Calculated properties

We ran PBEsol on r2SCAN geometries on Se on N's site at the coherent twin boundary on (111) in BN [F-43m] (a rotation twin, charge +1) (remark: not checked against measurements) and found that its dopant segregation energy at the site closest to the fault plane, taken from the side of the polar fault with the lower dopant energy, negative values meaning segregation is favored is -0.169 eV.

When a shorted capacitor of wurtzite GaN (0001) between Hf-ended HfN(111) electrodes (8 cation planes thick, rock-salt HfN strained to fit the film, single domain, planes counted from the interface that the polarization points away from) is calculated with r2SCAN+rVV10 (remark: not checked against measurements; an interface reacted), the avg. cation Bader charge, cation plane no. 1 is 0.62 e, the avg. cation Bader charge, cation plane no. 2 is 1.62 e, the avg. cation Bader charge, cation plane no. 3 is 1.62 e, the avg. cation Bader charge, cation plane no. 4 is 1.62 e, the avg. cation Bader charge, cation plane no. 5 is 1.62 e and the avg. cation Bader charge, cation plane no. 6 is 1.62 e.